Q: What does LDA give for the (11-20) facet of N2 Ti1 Zr1 [R-3m] (thickness t = 6.2 Å) (remark: doubtful: it includes the strain energy of another functional's geometry)?
A: The surface energy is 3.2 J/m2.

Q: What does WC give for Sn substituting for In in InAs [R-3m] (under +0.8% of biaxial strain in the (111) plane, 25% Sn)?
A: The density of states within about 0.4 eV of the Fermi level is 0.465 states/eV per atom.

Q: What does PBEsol give for the (100) surface of HfTiN [Pmn21] (6.2 Å film)?
A: The surface energy is 2.7 J/m2.

Task: estimate the MACE-MPA-0 (machine-learned potential) result for the point defect v(Ga) (q = 0) (site 5 of 6) in Al2 As1 Ga6 P7 [P3m1] (relative to the pure elements, supercell of 48 atoms).
Answer: defect formation energy 3.2 eV

Task: estimate the r2SCAN+D3(BJ)-ATM result for Ge1 S3 Se3 Sn2 [P31m].
Answer: highest zone-centre vibration of the computed cell 334.2 cm⁻¹ and energy of mixing from GeSSe and SnSSe in the P3m1 structure 13.21 meV/atom

Q: What does revTPSS give for Bi4SeS4Te [Cm] (remark: doubtful: it includes the strain energy of another functional's geometry)?
A: The energy of formation is -0.3 eV/atom.

Task: estimate the PBE+D3(BJ) result for the point defect As(Se) in Bi1 Sb1 Se1 Te2 [R3m] (substitution level 1/7).
Answer: substitution energy 1.2 eV

Task: estimate the PBEsol result for the (010) facet of O4 Ti1 Zr1 [P2_1/m] (thickness t = 5.4 Å).
Answer: electron affinity 3.9 eV

Task: estimate the PBEsol result for the (001) facet of Al2 O7 Si2 [C2/c] (thickness t = 8.8 Å).
Answer: ionization energy 7.0 eV

Task: estimate the r2SCAN result for MnMoO4 [P2/c] (remark: not the ground state; doubtful: the moment doesn't fit the electron count, so bands are partly filled on this k-mesh).
Answer: largest spin moment on one atom 2.531 μB

Q: What does r2SCAN give for the point defect v(Au) (q = 0) (site 3 of 3) in Au5 Cu1 Sn6 [P-3m1] (36 atoms per supercell) (remark: doubtful)?
A: The density of states within about 0.4 eV of the Fermi level is 0.329 states/eV per atom.

Q: What does PBE+D3 give for the (110) facet of Cu1 Se1 [F-43m] (thickness t = 5.7 Å)?
A: The density of states within about 0.2 eV of the Fermi level is 1.249 states/eV per atom.

Q: What does PBEsol give for the point defect Zr(Si) (q = 0) in As1 Cu1 Si1 Zr1 [P4/nmm] (relative to the pure elements, supercell of 32 atoms)?
A: The defect formation energy is 2.9 eV.

Task: estimate the PBE result for the (10-10) facet of O6 Te1 W1 [R-3] (thickness t = 5.9 Å).
Answer: theoretical smallest direct gap 1.820 eV

Q: What does r2SCAN+D3(BJ) give for the point defect v(Hf) (q = 0) in Hf1 Se4 Ti1 [P-3m1] (24 atoms per supercell)?
A: The mean outward shift of the defect site's first shell of neighbours is -0.002 Å and the largest shift of a host atom is 0.033 Å.

Task: estimate the r2SCAN+rVV10 result for a two-dimensional structure of Ge1 Sb2 Se1 Te3 [R3m] (1L) (remark: doubtful).
Answer: ionization energy 5.2 eV

Task: estimate the AM05 result for the point defect S(Br) in Br1 Cl2 Li3 [C2/m] (substitution level 1/5).
Answer: net spin moment of the cell 1 μB and largest spin moment on one atom 0.426 μB

Q: What does PBE give for a slab model of the (110) surface of Al2 Co1 Ir1 (roughly 8 Å in thickness, outermost Al sites occupied by Pt)?
A: The density of states within about 0.2 eV of the Fermi level is 1.165 states/eV per atom, the spin polarisation near the Fermi level is -38.84 % and the largest spin moment on one atom is 1.273 μB.

In the lab, Ga (Cmce) shows a work function of 4.25 eV.
Task: estimate the PBEsol result for the (100) facet of Ga-I (thickness t = 6.8 Å).
Answer: work function 4.5 eV

Experimentally, ZrN (Fm-3m) has a work function of 3.9 eV.
Task: estimate the PBEsol result for the (110) surface of rock-salt ZrN [Fm-3m] (9.7 Å film).
Answer: work function 2.8 eV

Q: What does r2SCAN+SOC give for C2 Si1 Zr1 [P3m1]?
A: The theoretical smallest direct gap is 0.953 eV.

Task: estimate the PBEsol result for the (110) facet of Ru2 Ta1 Ti1 [P4/mmm] (thickness t = 6.6 Å) (remark: doubtful: it includes the strain energy of another functional's geometry).
Answer: surface energy 2.6 J/m2

Task: estimate the PBE result for a slab model of the (110) surface of Fe1 Rh1 (roughly 8 Å in thickness, outermost Fe sites occupied by Mg).
Answer: density of states within about 0.2 eV of the Fermi level 0.635 states/eV per atom, spin polarisation near the Fermi level -10.79 % and largest spin moment on one atom 3.298 μB

Q: What does r2SCAN give for Si1 Sn1 [Pmma]?
A: The theoretical gap between filled and empty levels is 0.042 eV.

Q: What does PET-OMat-S (machine-learned potential) give for the (100) surface of TiNiGe [Pnma] (9.3 Å film)?
A: The surface energy is 1.9 J/m2.

Task: estimate the PW91 result for the point defect In(Ge) in Ge1 O4 Sn1 [Cmmm] (substitution level 1/4) (remark: doubtful: it includes the strain energy of another functional's geometry).
Answer: substitution energy 1.4 eV

Q: What does HSE06@PBE give for the (11-20) facet of rhombohedral GeTe (thickness t = 8.3 Å)?
A: The ionization energy is 4.8 eV.

Q: What does PBE give for the point defect Pd(Cu) in Cu2 Ni1 S8 Ti3 [R-3m] (substitution level 1/4)?
A: The lattice constant a is 7.010 Å, the lattice constant c is 17.54 Å, the mean distance from the doped site to its 4 nearest neighbours is 2.347 Å and the change in volume per atom is 0.793 %.

Task: estimate the PBE result for the point defect Ca(La) in Ba2 La1 O6 Ru1 [R-3] (substitution level 1/4) (remark: doubtful).
Answer: substitution energy 2.4 eV

Q: What does revPBE+D3(BJ) give for SnOS [P213]?
A: The theoretical widest gap near the Fermi level is 0.289 eV and the theoretical gap between filled and empty levels is 0.289 eV.

Task: estimate the r2SCAN result for a two-dimensional structure of Bi1 Br2 P2 V1 [Pm] (2 layers thick).
Answer: theoretical band gap 0.0 eV

Q: What does PBE give for the (11-20) facet of Ga1 O3 Sc1 [R-3] (thickness t = 5.2 Å)?
A: The ionization energy is 6.5 eV.